amorphous InGaZnO4 (cooled at 270 K/ps), O atom (bonded to 4 In at 2.10 to 2.48 Å), defect-free, quenched sample 8 / DFT-r2SCAN (remark: such values missed their lab check; a learned potential made the glass) / C_Q(¹⁷O) -1.54 MHz / η (EFG) 0.43